Calculated properties

Calculations on La2Nb25C27 (Immm) (close pair) with r2SCAN yield a near-Fermi-level density of states (DOS, window half-width ≈ 0.4 eV) of 0.342 states/eV per atom.
Calculations on Zr$_6$C$_2$NSe$_3$ (C2/m) with r2SCAN yield a near-Fermi-level density of states (DOS, window half-width ≈ 0.4 eV) of 0.381 states/eV per atom.
With r2SCAN, we obtain for neutral Zr on the Ti site (Zr$_{Ti}$) in MgZr$_2$Ti (P4/mmm) (36 atoms per supercell) a near-Fermi-level density of states (DOS, window half-width ≈ 0.4 eV) of 0.851 states/eV per atom.
Calculations on In substituting for Al (site 3 of 3) in Ba2Ag3Al4Sn (C222) (1 in 12) with r2SCAN+SOC yield a near-Fermi-level density of states (DOS, window half-width ≈ 0.4 eV) of 0.488 states/eV per atom.
Calculations on a neutral Sc-site vacancy (V$_{Sc}$) in Sc$_4$Ru$_3$Co (I4/mmm) (32 atoms per supercell) with r2SCAN yield a near-Fermi-level density of states (DOS, window half-width ≈ 0.4 eV) of 0.874 states/eV per atom.
With BLYP, we obtain for Cu replacing Si (Cu$_{Si}$) in Ta$_2$Si (I4/mcm) (1 out of 8) a near-Fermi-level density of states (DOS, window half-width ≈ 0.4 eV) of 0.604 states/eV per atom.
With HSE06, we obtain for O replacing B (O$_{B}$) in CrB-type NiB (with 12.5% oxygen) a near-Fermi-level density of states (DOS, window half-width ≈ 0.4 eV) of 0.214 states/eV per atom.
Calculations on neutral As on the Co site (As$_{Co}$) in CoNiAs (Pnma) (24 atoms per supercell) with r2SCAN yield a near-Fermi-level density of states (DOS, window half-width ≈ 0.4 eV) of 0.634 states/eV per atom.
With HSEsol, we obtain for Ti$_5$Sn$_3$ (P6$_3$/mcm) a near-Fermi-level density of states (DOS, window half-width ≈ 0.4 eV) of 0.492 states/eV per atom.
Calculations on neutral Zr on the Ti site (Zr$_{Ti}$) in Zr$_2$TiMoC$_4$ (C2/m) (32 atoms per supercell) with HSE06 yield a near-Fermi-level density of states (DOS, window half-width ≈ 0.4 eV) of 0.267 states/eV per atom.
Calculations on a neutral Ga vacancy (site 3 of 3) in Mg2PdGa8 (P4/mmm) (33-atom cell) with BEEF-vdW yield a near-Fermi-level density of states (DOS, window half-width ≈ 0.4 eV) of 0.362 states/eV per atom.
Calculations on a neutral Y interstitial in Y4AlS3 (Cmmm) (32-atom cell) with PBEsol yield a near-Fermi-level density of states (DOS, window half-width ≈ 0.4 eV) of 0.438 states/eV per atom.
With r2SCAN+D4+SOC, we obtain for Au$_3$Cu$_{12}$Zn$_{10}$Ag$_2$ (C2) (pair in the far arrangement) (remark: doubtful) a near-Fermi-level density of states (DOS, window half-width ≈ 0.4 eV) of 0.298 states/eV per atom.
With PBEsol, we obtain for F substituting for O in MgSc2ZrO (P2/m) (1 in 6) a near-Fermi-level density of states (DOS, window half-width ≈ 0.4 eV) of 0.666 states/eV per atom.
With r2SCAN+SOC, we obtain for a neutral Mg-site vacancy (v$_{Mg}$) in MgV$_2$Ga$_4$ (I4/mmm) (28 atoms per supercell) a near-Fermi-level density of states (DOS, window half-width ≈ 0.4 eV) of 0.503 states/eV per atom.
With HSE06, we obtain for a neutral V-on-Ti antisite (site 1 of 2) in Ti3VMn4 (P4/mmm) (32-atom cell) (remark: doubtful: the average over energy may be far from the value at the Fermi level itself, and can even change the other way) a near-Fermi-level density of states (DOS, window half-width ≈ 0.4 eV) of 0.764 states/eV per atom.